Relaxed structures from a DFT study of As on C's site next to interstitial C in C (Fd-3m)

They can include metastable forms, forms that only their symmetry keeps from distorting, and reference structures, such as a clean host or a free molecule. Many lattices were held, and may come from another functional. Learned potentials proposed many of the starting structures, and made any amorphous part.

A supercell with the defect (1 As and 96 C atoms, charge -1), relaxed in r2SCAN:
97
Lattice="-7.1196 3.5598 3.5598 -7.1196 -5.3397 1.7799 0 1.7799 8.8994" pbc="T T T"
C -2.264 -0.455 1.343
C -4.05 -2.259 1.382
C -4.833 -3.356 2.2
C -3.155 -1.34 2.241
C -1.367 0.409 2.227
C -4.887 0.533 2.173
C -7.591 -4.083 3.125
C -5.841 -1.549 3.09
C -7.623 -0.348 3.087
C -3.962 -0.268 3.084
C -5.79 1.383 3.1
C -2.185 1.36 3.111
C -5.574 -2.83 3.311
C -4.997 -0.838 3.913
C -10.214 -3.112 3.983
C -8.421 -1.329 3.967
C -6.724 0.548 4.008
C -3.071 0.521 4
C -8.495 2.243 4.011
C -4.886 2.231 3.998
C -6.693 -3.349 4.058
As -4.226 -2.263 4.667
C -7.492 -2.237 4.843
C -11.094 -2.255 4.867
C -9.314 -0.468 4.874
C -2.215 -0.417 4.898
C -5.81 -0.247 4.939
C -7.589 1.377 4.885
C -3.983 1.371 4.906
C -5.782 3.092 4.901
C -10.165 -1.43 5.745
C -8.404 -3.119 5.772
C -13.807 -1.377 5.779
C -6.646 -1.316 5.758
C -3.075 -1.254 5.836
C -8.434 0.444 5.752
C -4.898 0.528 5.831
C -1.334 0.467 5.788
C -6.691 2.227 5.798
C -3.091 2.227 5.793
C -11.022 -0.618 6.604
C -9.321 1.305 6.637
C -7.555 -4.011 6.685
C -9.285 -2.262 6.662
C -5.812 -2.233 6.709
C -7.545 -0.449 6.661
C -4.009 -0.409 6.695
C -2.227 1.341 6.686
C -5.783 1.366 6.71
C -7.593 3.082 6.689
C -10.105 0.283 7.421
C -6.689 -3.112 7.59
C -11.994 -1.414 7.588
C -8.415 -1.36 7.564
C -4.897 -1.334 7.573
C -6.674 0.445 7.571
C -3.143 0.473 7.592
C -8.475 2.201 7.563
C -4.904 2.227 7.597
C -6.709 3.925 7.61
C -9.305 -0.479 8.44
C -11.107 -2.252 8.472
C -7.555 -2.231 8.476
C -12.97 -0.604 8.542
C -5.786 -0.447 8.467
C -7.571 1.336 8.451
C -4.02 1.338 8.481
C -0.462 1.33 8.454
C -5.794 3.105 8.468
C -10.231 -1.341 9.346
C -8.457 0.448 9.342
C -6.687 2.259 9.32
C -8.462 -3.108 9.357
C -6.659 -1.337 9.369
C -4.927 0.441 9.373
C -3.13 2.233 9.352
C -12.158 0.304 9.471
C -5.77 -2.305 10.208
C -9.338 -2.221 10.243
C -9.349 1.364 10.237
C -5.819 1.411 10.18
C -7.577 3.139 10.228
C -3.999 3.146 10.211
C -11.132 -0.464 10.252
C -7.547 -0.415 10.253
C -6.755 0.644 11.049
C -12.015 -1.343 11.125
C -8.438 -1.333 11.138
C -10.236 0.454 11.118
C -8.504 2.283 11.135
C -6.689 4.021 11.116
C -12.901 -0.453 12.002
C -9.326 -0.436 12.002
C -11.124 1.331 12.013
C -9.383 3.142 12.022
C -12.012 0.408 12.877
C -10.246 2.218 12.914

A supercell with the defect (1 As and 96 C atoms, charge -1), relaxed in HSE06:
97
Lattice="-7.1196 3.5598 3.5598 -7.1196 -5.3397 1.7799 0 1.7799 8.8994" pbc="T T T"
C -2.264 -0.455 1.343
C -4.051 -2.26 1.382
C -4.831 -3.356 2.198
C -3.155 -1.34 2.242
C -1.367 0.409 2.227
C -4.887 0.531 2.173
C -7.592 -4.083 3.123
C -5.84 -1.548 3.09
C -7.622 -0.348 3.087
C -3.96 -0.267 3.083
C -5.79 1.381 3.1
C -2.185 1.361 3.11
C -5.573 -2.831 3.313
C -4.996 -0.836 3.914
C -10.214 -3.112 3.983
C -8.421 -1.329 3.968
C -6.724 0.546 4.008
C -3.07 0.521 4.001
C -8.494 2.243 4.011
C -4.886 2.231 3.999
C -6.695 -3.349 4.059
As -4.229 -2.264 4.664
C -7.492 -2.238 4.844
C -11.095 -2.255 4.867
C -9.315 -0.468 4.874
C -2.215 -0.417 4.897
C -5.811 -0.247 4.941
C -7.59 1.377 4.885
C -3.984 1.37 4.906
C -5.782 3.092 4.9
C -10.164 -1.431 5.745
C -8.403 -3.118 5.771
C -13.807 -1.377 5.779
C -6.645 -1.316 5.758
C -3.074 -1.254 5.836
C -8.434 0.444 5.752
C -4.897 0.528 5.832
C -1.334 0.467 5.788
C -6.69 2.227 5.798
C -3.091 2.227 5.793
C -11.023 -0.617 6.606
C -9.322 1.306 6.636
C -7.555 -4.011 6.685
C -9.285 -2.262 6.663
C -5.813 -2.232 6.709
C -7.545 -0.449 6.661
C -4.009 -0.409 6.696
C -2.227 1.341 6.686
C -5.784 1.367 6.71
C -7.593 3.083 6.689
C -10.105 0.282 7.42
C -6.689 -3.112 7.59
C -11.994 -1.411 7.587
C -8.415 -1.36 7.564
C -4.897 -1.334 7.573
C -6.674 0.445 7.571
C -3.143 0.473 7.592
C -8.475 2.201 7.563
C -4.903 2.228 7.597
C -6.709 3.925 7.61
C -9.306 -0.48 8.44
C -11.107 -2.252 8.472
C -7.555 -2.232 8.476
C -12.969 -0.604 8.541
C -5.786 -0.447 8.467
C -7.571 1.336 8.451
C -4.02 1.338 8.481
C -0.462 1.329 8.454
C -5.794 3.106 8.468
C -10.231 -1.341 9.346
C -8.457 0.448 9.342
C -6.687 2.259 9.32
C -8.461 -3.109 9.356
C -6.659 -1.337 9.368
C -4.927 0.441 9.373
C -3.13 2.233 9.352
C -12.16 0.303 9.472
C -5.772 -2.305 10.207
C -9.339 -2.221 10.243
C -9.348 1.363 10.238
C -5.818 1.411 10.18
C -7.577 3.138 10.228
C -3.999 3.147 10.211
C -11.132 -0.465 10.253
C -7.548 -0.415 10.252
C -6.758 0.645 11.047
C -12.015 -1.343 11.125
C -8.438 -1.334 11.138
C -10.236 0.453 11.118
C -8.503 2.283 11.134
C -6.688 4.021 11.116
C -12.901 -0.453 12.002
C -9.326 -0.436 12.002
C -11.124 1.331 12.013
C -9.383 3.142 12.022
C -12.011 0.408 12.877
C -10.246 2.218 12.914

A supercell with the defect (1 As and 96 C atoms, charge -1), relaxed in PBEsol:
97
Lattice="-7.1196 3.5598 3.5598 -7.1196 -5.3397 1.7799 0 1.7799 8.8994" pbc="T T T"
C -2.265 -0.455 1.343
C -4.051 -2.258 1.382
C -4.83 -3.354 2.194
C -3.156 -1.341 2.242
C -1.368 0.408 2.227
C -4.887 0.531 2.172
C -7.593 -4.084 3.123
C -5.847 -1.546 3.092
C -7.622 -0.349 3.089
C -3.958 -0.269 3.08
C -5.789 1.381 3.1
C -2.184 1.361 3.11
C -5.577 -2.835 3.308
C -4.999 -0.83 3.912
C -10.213 -3.113 3.982
C -8.42 -1.329 3.968
C -6.724 0.548 4.008
C -3.07 0.521 4.001
C -8.496 2.244 4.011
C -4.886 2.231 3.998
C -6.697 -3.348 4.059
As -4.223 -2.261 4.67
C -7.489 -2.235 4.841
C -11.095 -2.256 4.866
C -9.314 -0.468 4.874
C -2.214 -0.416 4.897
C -5.813 -0.247 4.944
C -7.59 1.378 4.885
C -3.983 1.37 4.906
C -5.782 3.093 4.901
C -10.163 -1.432 5.743
C -8.402 -3.118 5.771
C -13.807 -1.377 5.778
C -6.644 -1.316 5.758
C -3.07 -1.25 5.841
C -8.433 0.443 5.751
C -4.896 0.529 5.833
C -1.334 0.468 5.788
C -6.691 2.228 5.798
C -3.091 2.228 5.793
C -11.023 -0.618 6.606
C -9.321 1.306 6.636
C -7.554 -4.011 6.685
C -9.284 -2.262 6.663
C -5.812 -2.232 6.709
C -7.545 -0.449 6.661
C -4.009 -0.408 6.697
C -2.227 1.341 6.687
C -5.784 1.368 6.711
C -7.594 3.083 6.689
C -10.1 0.278 7.418
C -6.689 -3.113 7.59
C -11.994 -1.41 7.587
C -8.414 -1.361 7.564
C -4.897 -1.334 7.573
C -6.674 0.446 7.571
C -3.143 0.474 7.593
C -8.476 2.201 7.563
C -4.904 2.229 7.598
C -6.71 3.925 7.611
C -9.305 -0.481 8.441
C -11.106 -2.251 8.473
C -7.554 -2.232 8.477
C -12.968 -0.603 8.541
C -5.786 -0.447 8.467
C -7.572 1.336 8.451
C -4.021 1.339 8.482
C -0.462 1.329 8.454
C -5.793 3.106 8.468
C -10.231 -1.341 9.346
C -8.459 0.448 9.342
C -6.689 2.259 9.32
C -8.462 -3.109 9.357
C -6.659 -1.338 9.368
C -4.927 0.441 9.373
C -3.13 2.233 9.352
C -12.161 0.3 9.476
C -5.772 -2.306 10.205
C -9.339 -2.222 10.243
C -9.348 1.363 10.238
C -5.817 1.409 10.18
C -7.577 3.138 10.228
C -3.998 3.146 10.211
C -11.13 -0.465 10.253
C -7.549 -0.416 10.25
C -6.764 0.643 11.042
C -12.015 -1.343 11.125
C -8.439 -1.335 11.137
C -10.235 0.453 11.119
C -8.504 2.284 11.135
C -6.689 4.02 11.116
C -12.901 -0.454 12.002
C -9.325 -0.436 12.002
C -11.124 1.33 12.013
C -9.384 3.142 12.023
C -12.011 0.407 12.877
C -10.246 2.218 12.915

A supercell with the defect (1 As and 96 C atoms, charge -1), relaxed in RPBE:
97
Lattice="-7.1196 3.5598 3.5598 -7.1196 -5.3397 1.7799 0 1.7799 8.8994" pbc="T T T"
C -2.265 -0.455 1.343
C -4.051 -2.258 1.382
C -4.83 -3.354 2.195
C -3.156 -1.341 2.242
C -1.368 0.408 2.227
C -4.887 0.531 2.172
C -7.593 -4.083 3.123
C -5.848 -1.547 3.094
C -7.622 -0.349 3.088
C -3.958 -0.269 3.081
C -5.789 1.381 3.1
C -2.184 1.361 3.11
C -5.574 -2.834 3.31
C -4.998 -0.831 3.912
C -10.213 -3.113 3.982
C -8.42 -1.329 3.968
C -6.725 0.548 4.008
C -3.07 0.521 4.001
C -8.495 2.243 4.011
C -4.886 2.231 3.998
C -6.697 -3.348 4.059
As -4.223 -2.261 4.669
C -7.489 -2.235 4.841
C -11.095 -2.256 4.866
C -9.314 -0.468 4.873
C -2.214 -0.417 4.897
C -5.813 -0.247 4.944
C -7.59 1.378 4.885
C -3.983 1.37 4.906
C -5.782 3.093 4.9
C -10.163 -1.432 5.743
C -8.402 -3.118 5.771
C -13.807 -1.377 5.778
C -6.644 -1.316 5.758
C -3.072 -1.251 5.84
C -8.434 0.443 5.751
C -4.896 0.529 5.833
C -1.334 0.468 5.788
C -6.691 2.228 5.798
C -3.091 2.228 5.793
C -11.023 -0.618 6.606
C -9.321 1.306 6.636
C -7.555 -4.011 6.685
C -9.284 -2.262 6.663
C -5.812 -2.232 6.71
C -7.545 -0.449 6.661
C -4.009 -0.408 6.696
C -2.227 1.341 6.687
C -5.784 1.367 6.711
C -7.594 3.083 6.689
C -10.1 0.279 7.419
C -6.689 -3.113 7.59
C -11.994 -1.41 7.587
C -8.414 -1.361 7.564
C -4.897 -1.334 7.573
C -6.674 0.445 7.571
C -3.143 0.474 7.593
C -8.476 2.201 7.563
C -4.903 2.228 7.598
C -6.711 3.925 7.611
C -9.304 -0.481 8.441
C -11.106 -2.251 8.473
C -7.554 -2.232 8.477
C -12.968 -0.603 8.542
C -5.786 -0.447 8.467
C -7.572 1.336 8.451
C -4.02 1.339 8.481
C -0.462 1.329 8.454
C -5.793 3.106 8.468
C -10.231 -1.341 9.346
C -8.459 0.447 9.342
C -6.689 2.259 9.32
C -8.462 -3.109 9.357
C -6.659 -1.337 9.368
C -4.927 0.441 9.373
C -3.13 2.232 9.352
C -12.161 0.3 9.476
C -5.772 -2.305 10.205
C -9.339 -2.221 10.243
C -9.349 1.363 10.238
C -5.817 1.409 10.18
C -7.578 3.138 10.228
C -3.998 3.146 10.211
C -11.13 -0.465 10.253
C -7.549 -0.417 10.25
C -6.763 0.642 11.043
C -12.015 -1.343 11.126
C -8.439 -1.334 11.137
C -10.235 0.453 11.119
C -8.504 2.284 11.134
C -6.689 4.02 11.116
C -12.901 -0.454 12.002
C -9.325 -0.436 12.002
C -11.124 1.33 12.013
C -9.383 3.142 12.022
C -12.011 0.408 12.877
C -10.246 2.218 12.915
